Simulation summary

| formula | space group | system | theory | remark | result |
|---|---|---|---|---|---|
| orthorhombic Mg6ZnGa | #38 | neutral vacant Zn site, 32-atom supercell | DFT-PBEsol | - | near-Fermi-level density of states (DOS, window half-width ≈ 0.4 eV) 0.383 states/eV per atom |
| orthorhombic BaNiSnGe2 | #42 | - | DFT-PBEsol | - | near-Fermi-level density of states (DOS, window half-width ≈ 0.4 eV) 0.402 states/eV per atom |
| orthorhombic Zr2RhCo | #63 | - | DFT-r2SCAN | - | near-Fermi-level density of states (DOS, window half-width ≈ 0.4 eV) 0.580 states/eV per atom; modulus of rigidity (Hill average) 54.38 GPa; E_VRH 146.8 GPa; ν (Hill average) 0.350; polycrystalline longitudinal elastic wave velocity v_l 5.325 km s⁻¹; transverse sound velocity v_t of the polycrystalline aggregate 2.557 km s⁻¹ |
| tetragonal Hf3Ge2 | #127 | - | MS2 | - | near-Fermi-level density of states (DOS, window half-width ≈ 0.4 eV) 0.664 states/eV per atom |
| Bi2Te3-type indium(III) telluride | - | Sb substitutional on In, 1 of 14 replaced | HSE06+D3(BJ) | - | near-Fermi-level density of states (DOS, window half-width ≈ 0.4 eV) 0.159 states/eV per atom |
| Ca2AlO4 | I4/mmm | - | DFT-PBEsol | - | near-Fermi-level density of states (DOS, window half-width ≈ 0.4 eV) 0.733 states/eV per atom |
| Y6Ge2SbSe3 | P-1 | - | DFT-HSE06 | - | near-Fermi-level density of states (DOS, window half-width ≈ 0.4 eV) 0.175 states/eV per atom |
| triclinic Ba3LaO4 | #2 | - | WC | - | near-Fermi-level density of states (DOS, window half-width ≈ 0.4 eV) 0.222 states/eV per atom |
| tetragonal TaCoAl5 | #123 | - | DFT-r2SCAN | - | near-Fermi-level density of states (DOS, window half-width ≈ 0.4 eV) 0.436 states/eV per atom |
| cubic CaYRhPd | #216 | neutral vacant Ca site, 32-atom supercell | r2SCAN+D3(BJ) | - | near-Fermi-level density of states (DOS, window half-width ≈ 0.4 eV) 0.444 states/eV per atom |
| tetragonal RhNi3Al4 | #123 | Pt substitutional on Rh, 1 of 4 replaced | DFT-r2SCAN | - | near-Fermi-level density of states (DOS, window half-width ≈ 0.4 eV) 0.412 states/eV per atom |
| CoPd3Si4 | Pm | Ni substituting for Co, 1 in 4 | WC | - | near-Fermi-level density of states (DOS, window half-width ≈ 0.4 eV) 0.278 states/eV per atom |
| hexagonal Cu3Sn | #194 | - | LDA (VWN) | - | near-Fermi-level density of states (DOS, window half-width ≈ 0.4 eV) 0.281 states/eV per atom |
| tetragonal Sc2Pd2Sn | #127 | Ga substitutional on Sn, 1 of 6 replaced | DFT-PBEsol | - | near-Fermi-level density of states (DOS, window half-width ≈ 0.4 eV) 0.577 states/eV per atom |
| rhombohedral Sc4Pd2AgGa | #166 | neutral vacant Ag site, 32-atom supercell | DFT-PBEsol | - | near-Fermi-level density of states (DOS, window half-width ≈ 0.4 eV) 0.780 states/eV per atom |
| rhombohedral SnGe5Si8 | #160 | neutral vacant Ge site (site 3 of 5), 42-atom supercell | GFN1-xTB (tight binding) | doubtful: a label or description may not fit the structure that was computed | near-Fermi-level density of states (DOS, window half-width ≈ 0.4 eV) 0.270 states/eV per atom |